{"compound": "zinc-blende GaAs", "space_group": "F-43m", "system": "Se on As's site next to a vacancy of Ga, charge 0, spin 1, about Cs symmetry, nucleus: As with 3 Ga at 2.44 to 2.46 Å, with the most spin, mean of 2 alike", "method": "HSE", "remark": "the ground state is unsure; the isotropic part lacks core polarization; in a test radical the isotropic part was over 25% off the all-electron value", "principal ⁷⁵As hyperfine value (smallest in size) [MHz]": 108, "principal ⁷⁵As hyperfine value (middle in size) [MHz]": 112, "principal ⁷⁵As hyperfine value (largest in size) [MHz]": 339}